DFT results

At the AM05 level, orthorhombic SnPb₃O₈ [Immm] (remark: doubtful: it includes the strain energy of another functional's geometry) shows an enthalpy of mixing ΔH_mix from the P42/mnm end members PbO₂ and SnO₂ of 10.84 meV per atom.